| Compound | Symmetry | Case | Method | Remark | Single-spin-channel residual resistivity ρ_0 (spin parallel to the initial magnetisation) [μΩ cm] | Single-spin-channel residual resistivity ρ_0 (spin antiparallel to the initial magnetisation) [μΩ cm] |
|---|---|---|---|---|---|---|
| Co1 Si1 | P2₁3, #198 | C atoms randomly occupying interstitial sites, 3.1 per 100 lattice sites, begun with parallel moments, atoms at rest, averaged over directions | PBEsol + Kubo-Greenwood | not checked against measurements; unreliable and perhaps mostly an artifact, as the method gives even the perfect crystal a sizable resistivity; the host has few or slow carriers, so it may be off severalfold; the interstitials may not be on their most stable site; another site could change it twofold or more | 800 | 800 |
| Al1 Ni3 | Pm-3m, #221 | random substitution of nickel by aluminum, 2.9 per 100 lattice sites, or 4% of the Ni sites, begun with parallel moments, atoms at rest, averaged over directions | LDA + Kubo-Greenwood on PBEsol geometries | the extrapolation to zero broadening is over 20% unsure; may be somewhat high, as the method gives the perfect crystal a resistivity too; spin-orbit coupling, which is left out, would probably raise it; any ferromagnetism of this host is weak, and may not be real | 46 | 51 |